DFT results

methyl-terminated amorphous SiO2 with residual OH (2.8 Si-CH3 and 1.4 OH per nm²), a model of SiOCH, reaction O-[C4H12NSi]* + Ru(EtCp)(dmpd) → O-Ru(EtCp)* + [C4H12NSi]dmpd (Ru(EtCp)(dmpd) = (2,4-dimethylpentadienyl)(ethylcyclopentadienyl)ruthenium) at a full inhibitor layer of bis(dimethylamino)dimethylsilane (bound by SiMe2(NMe2)2 + H* → SiC4H12N* + C2H7N; 0.7 per nm²), 1.45 nm² cell, gas at 10 Pa by transition-state theory on rev-vdW-DF2//r²SCAN+rVV10 (remark: not checked against measurements; a higher saddle may lie on the way; one patch of a glass that a learned potential made; the slab may have a lower form; with estimated vibrations) -> log k (base 10, k in s⁻¹) for the surface reaction from the adsorbed state at 250 °C -17.4
pair of neutral Br and Tc atoms in vacuum, lowest electronic state found, relative to the separate atoms by scalar-relativistic ωB97M-V (remark: not checked against measurements) -> pair interaction energy at an interatomic distance of 2.2 Å -3.018 eV
free-standing (001) slab of polar orthorhombic (Pca21) HfO2 with 6 cation layers, polar axis c, with 1 × (NH2⁻ added on the positive face and H⁺ added on the negative face) per 26 Å² cell by HSE06 on r²SCAN+rVV10 geometries (remark: not checked against measurements; rough, as the bare film leaves this phase) -> NH3 adsorption energy per pair of charges placed on the faces, relative to the clean slab (negative if exothermic) 0.150 eV
B-Ta2O5 (C2/c), interstitial Cl, in the growth that favours it most, with chemical potentials relative to the elements of -1.2 eV for Cl by r²SCAN with HSE06 band edges (remark: a lower state may be missing; not checked against measurements) -> defect formation energy ΔHD,q (q = +1, EF = EV) 2.11 eV, defect formation energy ΔHD,q (q = 0, EF = EV) 5.38 eV, defect formation energy ΔHD,q (q = -1, EF = EV) 7.55 eV, defect formation energy with EF halfway between the VBM and CBM 4.48 eV
wurtzite AlN (P63mc), H on N's site, charge -1, 1 unpaired electron, H relaxed off the site, like an interstitial beside a vacancy, no free-carrier scattering, 1e20 defects/cm³ by r²SCAN + T-matrix and Boltzmann transport (remark: this method missed its lab check on dopants that give free carriers; the defect's scattering is probably a little low; leaves out scattering by the defect's spin or reorientation; the change in the bonds probably reaches beyond the atoms calculated) -> mean inverse phonon lifetime at 2 THz from defect-induced force-constant changes alone 11 ns⁻¹, mean inverse phonon lifetime at 3 THz from defect-induced force-constant changes alone 300 ns⁻¹, mean inverse phonon lifetime at 4 THz from defect-induced force-constant changes alone 200 ns⁻¹, mean inverse phonon lifetime at 6 THz from defect-induced force-constant changes alone 160 ns⁻¹, mean inverse phonon lifetime at 8 THz from defect-induced force-constant changes alone 110 ns⁻¹, mean inverse phonon lifetime at 12 THz from defect-induced force-constant changes alone 150 ns⁻¹
polar orthorhombic HfO2 (space group Pca2_1) with 6.25% of the cations replaced by Lu and 6.25% by Nb, stress-free, one quasi-random Hf28Lu2Nb2O64 cell by HSE06 hybrid DFT (remark: not checked against measurements) -> lattice parameter a 5.250 Å, b-axis length 5.038 Å, unit-cell edge c 5.067 Å
reaction Ru(EtCp)(dmpd)* + H* → Ru(EtCp)* + Hdmpd* on Ru(10-15), Hdmpd: 2,4-dimethyl-1,3-pentadiene, dmpd: 2,4-dimethylpentadienyl by harmonic transition-state theory on rev-vdW-DF2 (remark: this method missed its lab check on barriers; the barrier may be far too high, as the path may not begin at the reactant's lowest pose; only an estimate, as no saddle converged) -> 200 °C forward rate constant per site at unit coverages, log10(k/s⁻¹) -4.5, 300 °C forward rate constant per site at unit coverages, log10(k/s⁻¹) -1.4, 400 °C forward rate constant per site at unit coverages, log10(k/s⁻¹) 0.7, base-10 logarithm of the per-site reverse rate constant in s⁻¹ at 300 °C and unit coverages -16.3
the aqueous cleavage of the Si-O bond of Si(OH)3-OH by HF2⁻, 3 further explicit waters, etchant at 1 mol/L, associative path by ωB97M-V/C-PCM//B3LYP-D4 (remark: this method missed its lab check) -> complexation free energy at 25 °C (reactant complex minus separated reactants) 5.0 kJ/mol, ΔG_TS1 referenced to the separate reactants (Si–F bond making and H transfer, T = 25 °C) 52.0 kJ/mol, Gibbs free energy of the first intermediate (adduct) relative to the separated reactants at 25 °C 22.7 kJ/mol, ΔG(TS2, 2 H transfers) vs. separated reactants at 25 °C 37.6 kJ/mol, Gibbs free energy of the second intermediate (adduct) relative to the separated reactants at 25 °C 24.0 kJ/mol, ΔG(TS3, Si–O cleavage) vs. separated reactants at 25 °C 27.6 kJ/mol
wurtzite gallium nitride (P63mc), substitutional Ge impurity at the N site, charge +1, spin 1, about C3v symmetry, nucleus: Ga with 3 N at 1.90 to 1.92 Å and 1 Ge at 2.35 Å, 2.35 Å from the atom with the most spin, mean of 3 alike by HSE06 hybrid DFT (remark: the isotropic part lacks core polarization) -> ⁶⁹Ga isotropic hyperfine coupling 19.8 MHz, axial hyperfine coupling constant b of ⁶⁹Ga (with A∥ = a + 2b) 27.1 MHz
HfCp(NMe2)3 adsorbed on hydroxylated wurtzite ZnO(10-10), with 3.0 terminal OH, 3.0 bridging OH and 3.0 H2O per nm², coverage 0.75 per nm², reacted: HfC11H24N3 (with H from the surface, on O) by ωB97M-V//r²SCAN+rVV10 (remark: not checked against measurements; other products may be lower) -> reactive adsorption energy from the gas (negative if exothermic) -1.57 eV
hydroxylated α-Al2O3(0001), with 15.3 bridging OH per nm², surface Al atom (bonded to 5 O, and to O of the adsorbate; 0.9 Å below the adsorbate-free surface's top heavy atom) beside the adsorbed product of the step OH* + MeSO3H → O3SMe* + H2O, coverage 0.73 per nm² by r²SCAN+rVV10 (remark: the product may have lower forms) -> smallest bonded Al–O distance 1.80 Å, Al-O bond length (max) 1.92 Å, aluminum–oxygen bond distance to the adsorbate 1.94 Å
Ge-doped Mo(110) (one substitutional Ge in the topmost layer) by rev-vdW-DF2 (remark: this method missed its lab check on pure metals) -> substitutional energy of Ge at the Mo site (μ_Ge and μ_Mo from the pure solids) -1.54 eV, ΔE_seg (this site minus the equivalent site at 4.4 Å depth) -1.59 eV
low-density a-InGaZnO4 (ρ = 5.24 g/cm³), O atom (bonded to 3 In and 1 Ga at 1.85 to 2.64 Å), defect-free, quenched sample 4 by LAK on r²SCAN geometries (remark: such values missed their lab check; a learned potential made the glass; the sign means little, as η is near 1) -> ¹⁷O C_Q 2.77 MHz
Σ5 (210)[001] symmetrical tilt grain boundary of CsCl-type NiAl with interstitial oxygen, 1.36 solute atoms per nm² by r2SCAN meta-GGA (remark: not checked against measurements) -> E_seg (best site, relative to the matching site in bulk NiAl, negative if bound) -2.22 eV
Ga–As oxidation by H2O2(aq) in GaAs modeled as the GaCl2(H2O)-AsH2 cluster, 3 further explicit waters, etchant at 1 mol/L, multistep oxidation by ωB97M-V/C-PCM//B3LYP-D4 (remark: this method missed its lab check; in ωB97M-V/SMD it lies below a neighboring minimum, so is no barrier from that side; includes the metal's uptake of water; the metal may hold too few waters) -> Gibbs energy at 25 °C of the second transition state, where the gallium–arsenic bond breaks, referenced to infinitely separated reactants -267.5 kJ/mol
bare W(110), ordered monolayer of the sulfonic acid C6H6O3S (R-SO3H → RSO3* + ½ H2, R = phenyl), 4.72 molecules per nm², 2 per cell by optB88-vdW on rev-vdW-DF2 geometries (remark: this kind of calculation missed its lab check; such changes were mostly too negative; noisy by about 0.05 eV) -> coating-induced work function change -3.18 eV
gas-phase dissociation AlMe2(OAc)⁺ → AlMe(OAc) + CH3⁺ by ωB97M-V//ωB97X-D3(BJ) (remark: not checked against measurements) -> reaction energy for dissociation at 0 K 4.71 eV
diamond cubic Si (Fd-3m), interstitial Co, charge +1, spin 1, about Td symmetry by DD-PBE0 on HSE06 geometries -> total spin population on the Co atoms 1.59 electrons, total spin population on the Si atoms 0.40 electrons
otherwise H-covered Si0.75Ge0.25(001)-2×1, reaction Si2H6(g) → SiH3* + SiH3* (dissociative adsorption) at the two atoms of one dimer (bare Si and bare Si), 2.41 nm² cell by transition-state theory on HSE06-D3(BJ)//r²SCAN+rVV10 with a ωB97M-V cluster correction (remark: r2SCAN+rVV10 missed its lab check on barriers; one random arrangement of the alloy) -> log10 of the rate coefficient in s⁻¹ for crossing the barrier out of the adsorbed state at 800 °C 10.2, log10 of the rate coefficient in s⁻¹ for crossing the barrier out of the adsorbed state at 1000 °C 10.5
cubic rocksalt (B1) GaN with calcium and germanium substituting 8.33% and 8.33% of the cations, respectively, stress-free, one quasi-random Ga40Ca4Ge4N48 cell by r²SCAN+rVV10 -> effective coordination number of nitrogen 5.6, average bond length of N 2.112 Å
gas-phase reaction GaEt3 + NH3 → GaEt2(NH2) + C2H6 by transition-state theory on ωB97M-V//PBE0-D3(BJ) (remark: not checked against measurements; the barrier from the reactants' complex may be much higher) -> log10 of the pseudo-first-order rate coefficient (s⁻¹) at 200 °C under 100 Pa of the co-reactant -5.3, log10 of the pseudo-first-order rate coefficient (s⁻¹) at 300 °C under 100 Pa of the co-reactant -3.9, log10 of the pseudo-first-order rate coefficient (s⁻¹) at 400 °C under 100 Pa of the co-reactant -2.9
near-interface H interstitial at Al2O3 on GaN(0001), 2.5 Å into the GaN from interface 1, the Ga face, (0001), of GaN against Al2O3, bonded to 1 N at charge +1, bonded to 2 Ga at charge -1, Fermi level at the VBM of GaN, against H2 molecules by HSE06 hybrid DFT (remark: one site in one model; not checked against measurements) -> E_f (q = 0) 2.93 eV, E_f (q = -1) 4.69 eV
O-deficient, Sc-doped monoclinic ZrO2 (P21/c), 6.25% of cation sites holding Sc and 1.56% of O sites empty for charge neutrality, clamped to the polar phase's (111) plane at +1% biaxial strain, in its own lowest orientation, one quasi-random Zr30Sc2O63 cell by r2SCAN meta-GGA (remark: not checked against measurements) -> total energy difference with respect to the Pca2_1 ferroelectric film 23.3 meV per formula unit
amorphous indium-gallium oxide (1:5 In:Ga), Ga atom (bonded to 5 O at 1.87 to 1.97 Å), defect-free, quenched sample 1 by HSE06 on r²SCAN geometries (remark: such values missed their lab check; a learned potential made the glass) -> quadrupole interaction constant C_Q of the ⁷¹Ga nucleus 10.9 MHz